Simulation summary

PBE+D3(BJ) run on orthorhombic TaWMo2S8 (space group Imm2), +1.2% (010) biaxial strain finished: density of states within about 0.4 eV of the Fermi energy = 0.214 states/eV per atom, strain energy Es = 4.387 meV per atom, average in-plane stress (tensile positive) = 3.220 GPa
GFN1-xTB (tight binding) run on monoclinic ordered Ta0.25Nb0.75S2 (space group P2/m), -0.75% (001) biaxial strain (remark: doubtful: this method may have relaxed the cell to another structure than the given one) finished: density of states within about 0.4 eV of the Fermi energy = 1.126 states/eV per atom, strain energy Es = 0.840 meV per atom, average in-plane stress (tensile positive) = -1.245 GPa
DFT-LDA run on monoclinic ordered Sn0.375Si0.625 (space group Cm), uniaxial ε_[100] = -3.6%, ε⊥ = 0 (remark: doubtful) finished: density of states within about 0.4 eV of the Fermi energy = 0.123 states/eV per atom, strain energy Es = 14.39 meV per atom
optB88-vdW run on TaPI (space group P-6m2) finished: density of states within about 0.4 eV of the Fermi energy = 0.583 states/eV per atom